We ran r²SCAN on tetragonal (P42/nmc) Hf0.5Zr0.5O2 with Gd on 6.25% of the cation sites and compensating vacancies on 1.56% of the O sites (clamped to the polar phase's (001) plane at +1% biaxial strain, in its own lowest orientation, one quasi-random Hf15Zr15Gd2O63 cell) (remark: the same calculation in r2SCAN+rVV10 missed its lab check; the tetragonal cell is distorted, and is tetragonal only on average) and found that its one third of the trace of the static dielectric tensor at fixed strain is 32.1, its clamped static out-of-plane κ for a fourfold axis lying in the film plane is 38.9, its minimum principal value of the static relative permittivity tensor at fixed strain is 21.0, its intermediate principal static dielectric constant (strain-clamped) is 35.3 and its highest principal static relative permittivity at constant strain is 40.0.
We ran PBEsol on r²SCAN geometries on glide on (111) with slip vector 1/6[112̄] in CdTe (cadmium telluride) [F4̄3m, no. 216] (twinning GSFE path, glide set, starting from a crystal with an intrinsic stacking fault on the adjacent plane) (remark: not checked against measurements) and found that its unstable stacking-fault energy with the perfect crystal as zero, atoms relaxed only normal to the slip plane is 546 mJ/m² and its total fault energy after complete slip with respect to the perfect lattice (normal relaxation only) is 14.2 mJ/m².
When the initial uptake of MoCl5 after the inhibitor butyl(dimethylamino)dimethylsilane (100 Pa; a layer with a one-molecule gap in each cell wherever it stays) on bare W(110) vs. amorphous Si₃N₄ (4.3 nm⁻² NH₂, 4.3 nm⁻² NH) (10 Pa precursor partial pressure) is calculated with transition-state theory on rev-vdW-DF2//r²SCAN+rVV10 (no better than guessing on published processes) (remark: this method missed its lab check on sticking probabilities; first steps on ideal surfaces, not a film's selectivity; one patch of a glass that a learned potential made; the limits are for a further step that takes 1 s or no time; the slab has a lower form; this approach missed its lab check on selectivity; uptake on Si3N4 may be too high; uptake on W(110) is rough), the log10 uptake-rate ratio, W(110) over Si₃N₄, at 550 °C (lower bound) is 0.4 and the upper bound of log_10(r_W(110)/r_Si₃N₄), r = uptake rate, at 550 °C is 1.4.
We ran rev-vdW-DF2//r²SCAN+rVV10 on W(CO)6 adsorbed on β-Si3N4(0001) with 6.0 NH2 and 6.0 NH per nm² (coverage 0.67 per nm², intact) (remark: not checked against measurements; at best metastable, as a reacted form is lower in r2SCAN+rVV10) and found that its adsorption energy (negative if bound) is -0.33 eV.
When substitutional Ga on the Al site (Ga_Al) in alpha-alumina [R3̄c, no. 167] (μ_tot(q = 0) = 0 μB, μ_tot(q = -1) = 1 μB) is calculated with DD-r²SCAN (remark: one charge is never the lowest (negative U)), the (0/-) acceptor level above the valence band is 9.09 eV and the (0/-) acceptor level below the conduction band is 1.06 eV.
When oxygen vacancy (V_O) in amorphous gallium zinc oxide with Ga:Zn = 2:1 (N = 168 atoms, sample 3) is calculated with HSE06 + transition-state theory with r²SCAN prefactors (remark: a learned potential made the glass; not checked against measurements), the log₁₀ D_eff (cm² s⁻¹) at 100 °C, accounting for trapping in charge state 0, with the Fermi level at the conduction-band minimum is -27.1, the log₁₀ D_eff (cm² s⁻¹) at 200 °C, accounting for trapping in charge state 0, with the Fermi level at the conduction-band minimum is -21.4, the log₁₀ D_eff (cm² s⁻¹) at 300 °C, accounting for trapping in charge state 0, with the Fermi level at the conduction-band minimum is -17.6 and the log₁₀ D_eff (cm² s⁻¹) at 400 °C, accounting for trapping in charge state 0, with the Fermi level at the conduction-band minimum is -15.1.
When CH2CHCHC adsorbed on Si-terminated TiSi(210) (axes b < c < a) is calculated with optB88-vdW//rev-vdW-DF2 (remark: the same calculation in rev-vdW-DF2 missed its lab check), the formation energy w.r.t. CH₄(g) + H₂(g) is 4.05 eV.
We ran LAK on r²SCAN geometries on F-43m SiGe containing 3.7×10²⁰ cm⁻³ of Al_Si defects (1.56% of Si sites) (ordered alloy, periodic dopants in charge state q = 0, undoped lattice parameters from r2SCAN, w/o SOC) (remark: not checked against measurements) and found that its energy of the VBM above the Fermi level for the undoped host at the same hole concentration, assuming rigid bands is 0.187 eV and its Fermi-level DOS of the undoped crystal in the rigid-band approximation (RBA) at the same hole density p is 3.1e+21 per eV per cm³.
When the band of the torsion of OH bonded to Si (mixed with the rock of CH3 bonded to N; the higher in wavenumber of 2 such; one mode per cell) at the reacting site after the step O-H* + SiMe3(NMe2) → O-SiMe2(NMe2)* + CH4 on a-SiO₂ surface at a coverage of 4.1 OH/nm² (1.5 nm² surface cell) is calculated with r²SCAN+rVV10 (remark: one small patch, and a learned potential made the glass; noisy force constants; the product may have lower forms), the relative weight of the specified vibration in the band is 51 %.
We ran HSE06 on r²SCAN geometries on a Ga atom (bonded to 4 O; 2.92 Å from the defect) at interstitial H (charge -1; as a hydroxyl; nearest metals Ga at 2.4 Å, Zn at 2.5 Å, Ga at 2.8 Å, Ga at 2.9 Å and In at 3.0 Å) in amorphous oxide with a metal composition of In:Ga:Zn = 4:2:3 (remark: such values missed their lab check; a learned potential made the glass; it may ionize in a larger cell; metals trap two of the electrons, and in HSE06 such forms are almost never as stable as charge +1; includes a lasting rearrangement of the glass; the sign means little, as η is near 1) and found that its gallium-71 quadrupolar coupling C_Q is 10.5 MHz.
When the reaction AlH3(N(CH3)3)* → AlH2(N(CH3)3)* + H* on Ir(111) precovered with 11.6 F per nm² (supercell area of 1.03 nm²) is calculated with RPBE//rev-vdW-DF2 (remark: the saddle has no imaginary mode on a rigid slab; the clean surface's value is doubtful), the change in apparent activation energy relative to the clean surface, both measured from the gas phase is -1.81 eV.
When the ligand transfer Cl* + CF3COOH → CF3COO* + HCl, which hands CF3COO to a top Ni atom (originally bonded to 5 Cl) on NiCl₂ (101̄4) (1.44 nm² supercell) is calculated with transition-state theory on r²SCAN+rVV10 (remark: this method missed its lab check on barriers; a lower path may exist; the products lie above the transition state), the log10 of the reaction rate per free site (s⁻¹) from the gas at 1 Torr and 150 °C is 0.2, the log10 of the reaction rate per free site (s⁻¹) from the gas at 1 Torr and 250 °C is 0.2, the log10 of the reaction rate per free site (s⁻¹) from the gas at 1 Torr and 350 °C is 0.2, the log10 of the surface reaction rate constant in s⁻¹ at 150 °C, from the adsorbed state is 2.1, the log10 of the surface reaction rate constant in s⁻¹ at 250 °C, from the adsorbed state is 4.1 and the log10 of the surface reaction rate constant in s⁻¹ at 350 °C, from the adsorbed state is 5.6.
When a Ga atom (neighbours O at 1.83, 1.84 and 1.86 Å; nearest metal Ga at 3.06 Å; 1.82 Å from the defect) with the most spin in its sphere at an O vacancy (charge +1; the missing O was bonded to 2 In and 1 Ga; nearest metals Ga at 1.8 Å, In at 2.3 Å, In at 2.4 Å, Ga at 3.2 Å and In at 3.4 Å) in reduced-density amorphous InGaZnO₄ (ρ = 5.24 g cm⁻³) is calculated with LAK on r²SCAN geometries (remark: a learned potential made the glass; this form is never the stable one in HSE06), the Ns↑ − Ns↓ in the atom's PAW sphere is 0.109 electrons, the p-electron spin moment of the atom within its PAW sphere is 0.100 electrons and the d-orbital spin population in the atom's PAW sphere is 0.007 electrons.
We ran ωB97M-V/SMD//B3LYP-D4 on the first intermediate in the aqueous cleavage of the Si-Ge bond of Si(GeH3)(OH)2-GeH3 (a cluster model of SiGe) by H2F3⁻ (3 further explicit waters, etchant at 1 mol/L, associative path; at this point: adduct) and found that its Si–Ge(leaving group) Wiberg bond index is 0.91, its IAO atomic charge at the Si centre is 1.17 e, its leaving Ge atom charge (IAO) is 0.16 e and its Wiberg bond order (WBO) of the new silicon–fluorine bond is 0.47.
We ran r²SCAN+rVV10 on acetylacetone (enol) adsorbed on Si(100)-(2×1), with one H on each dimer atom (coverage 0.85 × 10¹⁴ cm⁻², molecular state) (remark: not checked against measurements; at best metastable, as a reacted form is lower in r2SCAN+rVV10) and found that its adsorption energy (negative if bound) is -0.39 eV.
When the etch step F2(g) → F (on 1 O and 2 Ti) + F (on 1 Ti) (F2 breaking its F-F bond) on unmodified anatase TiO₂(001) (1.28 nm² supercell) is calculated with rev-vdW-DF2//r²SCAN+rVV10 (remark: not checked against measurements), the reaction energy from the separated reactants to the product is -3.28 eV.
We ran optB88-vdW//r²SCAN+rVV10 on dichlorobis(cyclopentadienyl)hafnium adsorbed on a full inhibitor layer of butanethiol (bound by BuSH + OH* → C4H9S* + H2O; 3.3 per nm²), less one molecule per cell, on amorphous HfO2 with 6.7 OH per nm² (1.19 nm² cell) (remark: not checked against measurements; one patch of a glass that a learned potential made) and found that its adsorption energy of the intact molecule, negative when bound is -1.07 eV.
When a free-standing (111) film of 5 cation layers cut from polar orthorhombic (Pca21) Hf0.5Zr0.5O2 (polar axis c, Hf and Zr in alternate planes, with 1 HCl taken up on each face per 45 Å² cell) is calculated with one-shot HSE06 on r²SCAN+rVV10 orbitals and geometries (remark: not checked against measurements; includes the effect of the field from its faces' net charge), the surface excess energy per unit area relative to the parent crystal and gaseous HCl at 0 K, averaged over both sides is 0.685 J/m^2, the energy above the monoclinic bulk (space group P21/c), with HCl referenced to the free molecule at 0 K is 260.3 meV per cation and the adsorption energy per HCl relative to the bare film (negative if favorable) is -1.728 eV.
When Y-doped polar orthorhombic Hf₀.₅Zr₀.₅O₂ (Pca2₁) with Y on 6.25% of cation sites and charge-compensating vacancies on 1.56% of O sites ((001) film, -3% biaxial strain, Hf₁₅Zr₁₅Y₂O₆₃ SQS cell, homogeneous polarization switching with polar and spacer layers interchanged) is calculated with HSE06 on r²SCAN+rVV10 geometries (remark: not checked against measurements), the barrier height for polarization switching is 49.4 meV per formula unit.
We ran scalar-relativistic LDA on an isolated pair of neutral Be and Hf atoms (lowest electronic state found, relative to the separate atoms) (remark: not checked against measurements) and found that its potential energy of interaction with the atoms 0.15 Å apart is 8584.3 eV, its potential energy of interaction with the atoms 0.2 Å apart is 4737.0 eV, its potential energy of interaction with the atoms 0.25 Å apart is 2865.0 eV, its potential energy of interaction with the atoms 0.3 Å apart is 1861.7 eV, its potential energy of interaction with the atoms 0.35 Å apart is 1266.0 eV and its potential energy of interaction with the atoms 0.4 Å apart is 884.1 eV.
We ran r²SCAN+rVV10 on an unsaturated bond on a Ga atom bonded to three N atoms, close to the interface of Si₃N₄ on the polar faces of Al₀.₂₅Ga₀.₇₅N (0.6 Å into the Al0.25Ga0.75N from interface 1, the metal face, (0001), of Al0.25Ga0.75N against Si3N4, total charge 0, reaction: Ga-H + HF → Ga-F + H2) (remark: one path at one site in one model; the bonds that change differ from those named; a doubtful saddle; no saddle lies above both ends; not checked against measurements) and found that its energy of the transition state with respect to a lone neutral passivated site and a free HF molecule is 1.67 eV.
We ran r²SCAN-D4//ωB97X-D3(BJ) on gas-phase negative ion formation via e⁻ + NiOBr → NiBr⁻ + O (remark: not checked against measurements; a ground state's spin is unsure) and found that its thermodynamic energy threshold E_thr at 0 K is 2.52 eV.
When an O atom (neighbours Ga at 1.82 Å (which has 4 O), Zn at 1.87 Å (4 O), Zn at 1.90 Å (4 O); 2.68 Å from the defect) at interstitial H (charge -1; as H on metal; nearest metals Zn at 1.6 Å, Zn at 1.6 Å, In at 2.7 Å, Zn at 3.1 Å and Zn at 3.2 Å) in amorphous oxide with a metal composition of In:Ga:Zn = 1:3:6 is calculated with HSE06 ΔSCF on r²SCAN geometries (remark: not checked against measurements; a learned potential made the glass; usually not the lowest form at this charge; includes a lasting rearrangement of the glass; without the cell's charged background, about 0.2 eV higher per unit of positive charge), the O 1s XPS binding energy shift vs. the mean over O atoms in the defect-free film is -0.63 eV.
We ran harmonic transition-state theory on RPBE//rev-vdW-DF2 on cyclo[C(CHCH₃)CHCHCHCHCH]* + O* → cyclo[C(CHCH₂)CHCHCHCHCH]* + OH* on Ru(101̄1) and found that its base-10 logarithm of the per-site forward rate constant in s⁻¹ at 200 °C and unit coverages is -1.2, its base-10 logarithm of the per-site forward rate constant in s⁻¹ at 300 °C and unit coverages is 1.2, its base-10 logarithm of the per-site forward rate constant in s⁻¹ at 400 °C and unit coverages is 3.0 and its log10 of the site-normalized backward rate constant in s⁻¹ at unit coverages, 300 °C is 3.5.